Calculated properties

DFT-r2SCAN predicts that tetragonal caesium superoxide (space group #139) (ε_biax = +3% in the (110) plane) has a relative change in the (110) interplanar spacing of -0.863 %.